Computed values

Ba3SrAl8 in R3m by DFT (r2SCAN) => interband ε2 (3 eV) 12, interband ε2 (5 eV) 4.6